Simulation summary

AgCu2Sn [Pmn2_1, no. 31] by PET-OMAD-S (machine-learned potential) (remark: without LO-TO splitting) → top zone-centre optical mode 193 cm^-1
Sc2TiSiO7 [Cm, no. 8] by DFT-PBEsol (remark: without LO-TO splitting) → top zone-centre optical mode 991 cm^-1
Cd2Sn3O8 [C2/m, no. 12] by MACE-MPA-0 (machine-learned potential) (remark: without LO-TO splitting) → top zone-centre optical mode 609 cm^-1
Mn2ZnAl [P4/mmm, no. 123] by DFT-PBEsol (remark: without LO-TO splitting) → top zone-centre optical mode 319 cm^-1
Ta2WMo2 [Cm, no. 8] by PET-OMat-S (machine-learned potential) (remark: without LO-TO splitting) → top zone-centre optical mode 223 cm^-1
HfSn2S4Se2 [Cm, no. 8] by PET-OMAD-S+D3(BJ) (machine-learned potential) (remark: without LO-TO splitting) → top zone-centre optical mode 322 cm^-1
Au5CuSn6 [C2/m, no. 12] by DFT-PBEsol (remark: without LO-TO splitting) → top zone-centre optical mode 205 cm^-1
NbMoAs2 [P2_1/m, no. 11] by PET-MAD-S 1.6 (machine-learned potential) (remark: without LO-TO splitting) → top zone-centre optical mode 276 cm^-1
YScAlN3 [C2/m, no. 12] by PET-OMat-S (machine-learned potential) (remark: without LO-TO splitting) → top zone-centre optical mode 646 cm^-1
ordered NiGe0.5Si0.5 [P2_1/m, no. 11] by PET-OMat-S (machine-learned potential) (remark: without LO-TO splitting) → top zone-centre optical mode 374 cm^-1
TiAlAs [Fdd2] by PET-OMat-S (machine-learned potential) (remark: without LO-TO splitting) → top zone-centre optical mode 360 cm^-1
Ta4WC5 [I4/m, no. 87] by DFT-PBE (remark: without LO-TO splitting) → top zone-centre optical mode 642 cm^-1
CoCu [P-3m1, no. 164] by MEAM (force field) (remark: without LO-TO splitting) → top zone-centre optical mode 260 cm^-1
BeFeCoSi [F-43m] by DFT-PBEsol (remark: without LO-TO splitting) → top zone-centre optical mode 469 cm^-1
Hf5C2N3 [R-3m, no. 166] by DFT-PBE (remark: without LO-TO splitting) → top zone-centre optical mode 617 cm^-1
Y2ScInN4 [I-4m2, no. 119] by DFT-PBE (remark: without LO-TO splitting) → top zone-centre optical mode 465 cm^-1
PtNi2CuAl6 [P3m1] by EAM (force field) (remark: without LO-TO splitting) → top zone-centre optical mode 324 cm^-1
CdMnTe2 [P-3m1, no. 164] by PET-OMat-S (machine-learned potential) (remark: without LO-TO splitting) → top zone-centre optical mode 143 cm^-1
AgInGe2O6 [R-3, no. 148] by MACE-MPA-0 (machine-learned potential) (remark: without LO-TO splitting) → top zone-centre optical mode 556 cm^-1
In4AlPAs4 [R3m, no. 160] by PET-MAD-S 1.6 (machine-learned potential) (remark: without LO-TO splitting) → top zone-centre optical mode 366 cm^-1
PtPdSi2 [P2_1/m, no. 11] by PET-OMat-S (machine-learned potential) (remark: without LO-TO splitting) → top zone-centre optical mode 386 cm^-1
TaW3 [Cmmm] by PET-OMat-S (machine-learned potential) (remark: without LO-TO splitting) → top zone-centre optical mode 206 cm^-1
WAlN2 [P3m1, no. 156] by SevenNet-0 (machine-learned potential) (remark: without LO-TO splitting) → top zone-centre optical mode 731 cm^-1
HfSnS2Se2 [Pm, no. 6] by DFT (LDA) (remark: without LO-TO splitting) → top zone-centre optical mode 314 cm^-1
AlNbAs2Br2 [Pm] by PBE+D3(BJ) (remark: without LO-TO splitting) → top zone-centre optical mode 328 cm^-1
Cu3In2AlO6 [C2/m, no. 12] by DFT-PBE (remark: without LO-TO splitting) → top zone-centre optical mode 664 cm^-1
NaLiAl2O4 [C2/m, no. 12] by SevenNet-l3i5 (machine-learned potential) (remark: without LO-TO splitting) → top zone-centre optical mode 670 cm^-1
Sc2TaNbN4 [P-6m2, no. 187] by DFT-PBE (remark: without LO-TO splitting) → top zone-centre optical mode 668 cm^-1
Al4P2AsSb [Cm, no. 8] by PET-OMAD-S+D3(BJ) (machine-learned potential) (remark: without LO-TO splitting) → top zone-centre optical mode 428 cm^-1
ordered AlP0.75As0.25 [Cm, no. 8] by DFT-PBEsol (remark: without LO-TO splitting) → top zone-centre optical mode 430 cm^-1
In2AlAs2Sb [P3m1, no. 156] by PET-OMAD-S (machine-learned potential) (remark: without LO-TO splitting) → top zone-centre optical mode 312 cm^-1
Hf3C2N [I4/mmm, no. 139] by MACE-MPA-0 (machine-learned potential) (remark: without LO-TO splitting) → top zone-centre optical mode 606 cm^-1